According to DFT-PBEsol, an InScN2(10-10) slab (space group R-3m, #166) (4.7 Å thick film) has a work function of 3.72 eV. According to DFT-PBEsol, the point defect Ga_Sb^0 in GaBNSb (space group P3m1, #156) (supercell size: 36 atoms) has an average outward movement of the atoms coordinating the defect site of -0.065 Å and a maximum displacement of a host atom from its unrelaxed position of 0.223 Å. At the PET-OMat-S (machine-learned potential) level, AgNi2MgGe2 (space group Pmn2_1, #31) shows an average volume per atom of 15.3 A^3/atom. At the DFT-PBEsol level, AgLiNa3Cl3Br2 (space group Imm2, #44) shows an average volume per atom of 21.9 A^3/atom. According to DFT (r2SCAN), Os2ThSi2 (space group I4/mmm, #139) has a N(E) within ~0.4 eV of EF of 0.451 states/eV per atom. At the DFT-PBE level, the point defect Hf_W in MoWTa2N4 (space group P-6m2, #187) (on 1 of 4 sublattice sites) shows a lattice parameter a of 2.902 Å, a unit-cell parameter c of 11.66 Å, an average distance from the dopant site to its 6 nearest neighbors of 2.210 Å and a lattice volume change on a per-atom basis of 0.828 %. According to PBE+D3(BJ), the (11-20) surface of BaCa2S3 (space group P-3m1) (8.3 Å film) has an electron affinity χ of 2.03 eV. According to DFT-PBE, brannerite-type CdV2O6 (space group C2/m) (remark: doubtful: it includes the strain energy of another functional's geometry) has a ΔHf of -2.06 eV/atom. At the DFT (r2SCAN) level, SnZn3MgSiO8 (space group R3m, #160) shows a highest Gamma-point phonon wavenumber of the calculated cell of 783.5 cm^-1 and a mixing enthalpy with respect to F-43m Mg4SnSiO8 and F-43m Zn4SnSiO8 of -2.329 meV per atom. At the hybrid DFT (HSE06) level, the point defect F_i^0 in PtSSe (space group P3m1, #156) (supercell size: 24 atoms) (remark: doubtful) shows a net spin magnetisation per cell of 0.499 μ_B and a largest on-site spin moment of 0.043 μ_B. At the DFT-PBE level, Ba6SiGeI4 (space group Fdd2) shows a lowest zone-centre optic mode frequency (negative when imaginary) of 26.03 cm^-1. At the revPBE+D3(BJ) level, a SnGeSi(010) slab (space group Cm, #8) (6.2 Å slab, dangling bonds saturated with H) shows an electron affinity χ of 3.22 eV. At the MS2 level, the (101) surface of In (space group I4/mmm) (16.6 Å film) shows a work function of 3.93 eV. As measured, In (tetragonal, I4/mmm) has a work function of 4.12 eV. At the DFT-PBEsol level, a L12 MnNi3(111) slab (space group Pm-3m, #221) (8.1 Å thick film) shows an E_surf of 2.44 J m-2. According to PBE0@PBE, a ZrHfO4(110) slab (space group I4_1/a, #88) (5.4 Å thick film) has a VBM depth below vacuum of 6.82 eV. According to DFT (r2SCAN), a sheet of NbO2 (under +1% of biaxial strain in its plane) (remark: doubtful) has a N(E) within ~0.4 eV of EF of 0.579 states/eV per atom.